Simulation summary

1. ScTiIrNi (F-43m), (110) surface, 10.9 Å film: HSE06 hybrid DFT vacuum work function 3.85 eV
2. Rh2NiAl3 (P4/mmm), (101) surface, 11.2 Å film: DFT (PBEsol) vacuum work function 4.07 eV
3. Sc4InGeC2 (P-6m2), (11-20) surface, 4.9 Å film: DFT (PBEsol) vacuum work function 3.23 eV
4. SrIrBN (P4/nmm), (100) slab, 9.4 Å thick: optB88-vdW vacuum work function 3.40 eV
5. AgAl intermetallic, (100) film, approx. thickness: 9 Å, orientation: {110} (parent cubic basis): HSE06 hybrid DFT vacuum work function 3.92 eV
6. TiRhPtAu intermetallic (I-4m2), (100) slab, 9.9 Å thick: r2SCAN+SOC vacuum work function 4.60 eV
7. Ta4FeCo (I422), (100) surface, 9.0 Å film: DFT (PBEsol) vacuum work function 3.80 eV
8. YRhIn intermetallic (P-62m), (10-10) slab, 19.2 Å thick: DFT-LDA vacuum work function 3.06 eV
9. V2In intermetallic (I4/mmm), (100) slab, 4.7 Å thick: DFT-LDA vacuum work function 3.95 eV
10. Ba2Au6Ge3 (P-62m), (10-10) surface, 20.5 Å film: HSE06 hybrid DFT vacuum work function 3.17 eV
11. PdCu2 intermetallic (I4/mmm), (001) slab, 4.5 Å thick: HSE06 hybrid DFT (remark: doubtful) vacuum work function 4.40 eV
12. Ba2SnBi2 intermetallic (P4/mbm), (100) slab, 16.8 Å thick: r2SCAN+SOC vacuum work function 2.87 eV